First-principles data

According to WC, YCd<sub>2</sub>Ge<sub>2</sub> in P-3m1, no. 164 (using the YAl<sub>2</sub>Ge<sub>2</sub> cell parameters) has a computed band gap of 0.00 eV.